Compound & Case & Functional & Remark & Result \\
\hline
InGaZnO$_4$ in a low-density amorphous state at 5.53 g/cm³ & O atom (bonded to 1 In and 2 Ga; 2.75 Å from the defect) at interstitial H (charge -1; as H on metal; nearest metals Ga at 1.5 Å, Ga at 2.5 Å, Zn at 2.8 Å, Ga at 3.3 Å and Ga at 3.4 Å) & HSE06 on r2SCAN geometries & such values missed their lab check; a learned potential made the glass; usually not the lowest form at this charge; includes a lasting rearrangement of the glass & NQCC C_Q for ¹⁷O 6.25 MHz \\
a-InZnO (In:Zn = 1:3) & O atom (bonded to 1 In and 3 Zn; 2.46 Å from the defect) at an O vacancy holding two H (charge 0; as two H on metals; the missing O was bonded to 3 In and 1 Zn; nearest metals In at 2.1 Å, Zn at 2.1 Å, In at 2.2 Å, In at 2.6 Å and Zn at 2.9 Å) & HSE06 on r2SCAN geometries & such values missed their lab check; a learned potential made the glass & NQCC C_Q for ¹⁷O 1.75 MHz \\
amorphous In-Ga oxide (In:Ga = 3:1) & O atom (bonded to 3 In; 3.18 Å from the defect) at an O vacancy (charge +2; the missing O was bonded to 2 In and 1 Ga; nearest metals In at 2.1 Å, Ga at 2.4 Å, In at 2.8 Å, In at 3.1 Å and In at 3.5 Å) & r²SCAN & such values missed their lab check; a learned potential made the glass; includes a lasting rearrangement of the glass & NQCC C_Q for ¹⁷O 6.44 MHz; asymmetry parameter η of the electric field gradient tensor 0.36 \\
amorphous In-Zn oxide (In:Zn = 1:5) & O atom (bonded to 4 Zn; 2.89 Å from the defect) at interstitial H (charge +1; as a hydroxyl; nearest metals Zn at 2.4 Å, Zn at 2.5 Å, Zn at 2.5 Å, Zn at 2.6 Å and Zn at 2.7 Å) & r²SCAN & such values missed their lab check; a learned potential made the glass; includes a lasting rearrangement of the glass & NQCC C_Q for ¹⁷O -2.19 MHz; asymmetry parameter η of the electric field gradient tensor 0.88 \\
amorphous indium gallium zinc oxide with an atomic ratio of In:Ga:Zn = 4:2:3 & O atom (bonded to 2 In and 2 Ga; 3.68 Å from the defect) at an O vacancy holding one H (charge -1; as H on metal; the missing O was bonded to 3 In and 1 Zn; nearest metals In at 1.9 Å, In at 2.2 Å, In at 2.2 Å, In at 2.4 Å and Zn at 2.9 Å) & r²SCAN & such values missed their lab check; a learned potential made the glass; it may ionize in a larger cell; metals trap two of the electrons, and in HSE06 such forms are almost never as stable as charge +1 & NQCC C_Q for ¹⁷O 1.71 MHz; asymmetry parameter η of the electric field gradient tensor 0.16 \\
amorphous indium gallium zinc oxide with an atomic ratio of In:Ga:Zn = 2:1:2 & O atom (bonded to 3 In; 2.79 Å from the defect) at interstitial H (charge -1; as H on metal; nearest metals Ga at 1.7 Å, In at 1.9 Å, In at 3.0 Å, Ga at 3.0 Å and In at 3.2 Å) & r²SCAN & such values missed their lab check; a learned potential made the glass; usually not the lowest form at this charge & NQCC C_Q for ¹⁷O 3.63 MHz; asymmetry parameter η of the electric field gradient tensor 0.79 \\
amorphous In-Ga-Zn oxide (In:Ga:Zn = 1:2:1) & O atom (bonded to 1 In, 2 Ga and 1 Zn at 1.84 to 2.25 Å), defect-free, quenched sample 3 & r2SCAN with semicore states & such values missed their lab check; a learned potential made the glass & NQCC C_Q for ¹⁷O 2.50 MHz \\
amorphous indium gallium zinc oxide with an atomic ratio of In:Ga:Zn = 1:1:2 & O atom (bonded to 1 Ga and 2 Zn; 2.95 Å from the defect) at interstitial H (charge -1; as a hydroxyl; nearest metals Zn at 2.4 Å, Zn at 2.4 Å, Zn at 2.5 Å, Ga at 2.8 Å and In at 3.0 Å) & LAK on r2SCAN geometries & such values missed their lab check; a learned potential made the glass; it may ionize in a larger cell; metals trap two of the electrons, and in HSE06 such forms are almost never as stable as charge +1 & NQCC C_Q for ¹⁷O 5.80 MHz \\
amorphous indium gallium zinc oxide with an atomic ratio of In:Ga:Zn = 5:1:3 & O atom (bonded to 3 In and 1 Zn; 2.62 Å from the defect) at an O vacancy holding two H (charge +2; as one H on metal and a hydroxyl; the missing O was bonded to 3 In and 1 Ga; nearest metals Ga at 1.8 Å, In at 2.3 Å, In at 2.3 Å, In at 2.3 Å and In at 3.5 Å) & HSE06 on r2SCAN geometries & such values missed their lab check; a learned potential made the glass & NQCC C_Q for ¹⁷O -3.31 MHz \\
amorphous indium gallium zinc oxide with an atomic ratio of In:Ga:Zn = 1:3:2 & O atom (bonded to 2 Ga and 1 Zn; 2.84 Å from the defect) at an O vacancy holding two H (charge 0; as two H on metals; the missing O was bonded to 2 Ga and 1 Zn; nearest metals Ga at 1.9 Å, Ga at 2.0 Å, Zn at 2.2 Å, Ga at 3.1 Å and Ga at 3.2 Å) & HSE06 on r2SCAN geometries & such values missed their lab check; a learned potential made the glass & NQCC C_Q for ¹⁷O 4.73 MHz \\
a-InZnO (In:Zn = 5:1) & O atom (bonded to 3 In at 2.10 to 2.17 Å), defect-free, quenched sample 2 & HSE06 on r2SCAN geometries & such values missed their lab check; a learned potential made the glass & NQCC C_Q for ¹⁷O 6.35 MHz \\
a-GaZnO (Ga:Zn = 2:1) & O atom (bonded to 3 Ga; to 2 Ga and 1 Zn without the defect; 3.40 Å from the defect) at an O vacancy holding one H (charge -1; as H on metal; the missing O was bonded to 2 Ga and 1 Zn; nearest metals Ga at 1.3 Å, Ga at 2.0 Å, Zn at 2.1 Å, Ga at 3.1 Å and Ga at 3.3 Å) & HSE06 on r2SCAN geometries & such values missed their lab check; a learned potential made the glass; metals trap two of the electrons, and in HSE06 such forms are almost never as stable as charge +1; the sign means little, as η is near 1 & NQCC C_Q for ¹⁷O 4.34 MHz \\
a-InZnO (In:Zn = 1:1) & O atom (bonded to 4 In at 2.16 to 2.22 Å), defect-free, quenched sample 1 & HSE06 on r2SCAN geometries & such values missed their lab check; a learned potential made the glass & NQCC C_Q for ¹⁷O -0.92 MHz \\
amorphous Ga-Zn oxide (Ga:Zn = 1:1) & O atom (bonded to 2 Ga and 1 Zn; 3.96 Å from the defect) at an O vacancy (charge 0; the missing O was bonded to 3 Ga; nearest metals Ga at 1.5 Å, Ga at 1.7 Å, Ga at 2.7 Å, Zn at 3.1 Å and Zn at 3.2 Å) & r²SCAN & such values missed their lab check; a learned potential made the glass & NQCC C_Q for ¹⁷O 4.86 MHz; asymmetry parameter η of the electric field gradient tensor 0.83 \\
a-InZnO (In:Zn = 1:2) & O atom (bonded to 1 In and 3 Zn at 1.91 to 2.12 Å), defect-free, quenched sample 2 & HSE06 on r2SCAN geometries & such values missed their lab check; a learned potential made the glass & NQCC C_Q for ¹⁷O 2.37 MHz \\
amorphous In2O3 & O atom (bonded to 4 In; to 3 In without the defect; 3.45 Å from the defect) at interstitial H (charge -1; as a hydroxyl; nearest metals In at 2.6 Å, In at 2.7 Å, In at 2.7 Å, In at 3.2 Å and In at 3.2 Å) & r²SCAN & such values missed their lab check; a learned potential made the glass; it may ionize in a larger cell; metals trap two of the electrons, and in HSE06 such forms are almost never as stable as charge +1; includes a lasting rearrangement of the glass & NQCC C_Q for ¹⁷O 4.96 MHz; asymmetry parameter η of the electric field gradient tensor 0.45 \\